First-principles data

[r2SCAN and HSE06] Gd2HfO5 (Cmcm): static dielectric constant = 12
[r2SCAN and r2SCAN+rVV10] InAl4Sb5 (Imm2): static dielectric constant = 12
[r²SCAN] Cu3NbTeSe3 (R3m): static dielectric constant = 8
[r²SCAN] CuS2Sc (P2/m): static dielectric constant = 18
[r²SCAN] MgMo2O7 (P21/c): static dielectric constant = 6
[r²SCAN] O3Y2 (R-3c): static dielectric constant = 15; vs lab value: O3Y2 (Ia-3): static permittivity = 15 (gate dielectric)
[r2SCAN and HSE06] CrO6TeZn (P-31c): static dielectric constant = 15
[r2SCAN and r2SCAN+rVV10] Ga4Sb3As (I-42m): static dielectric constant = 16; vs lab value: GaAs0.25Sb0.75 (alloy): static permittivity = 13.6 (film, 77 K, spectral thermal emittance)
[r²SCAN] La4O9Sr3 (R3): static dielectric constant = 36
[r2SCAN and r2SCAN+rVV10] As2Ba2Ge (P21/c): static dielectric constant = 17
[r²SCAN] α-Mg2O4Si: static dielectric constant = 7; vs lab value: static permittivity = 6.2 (forsterite, 298 K)
[PBEsol+U] MoO6ScSn (P42nm): static dielectric constant = 33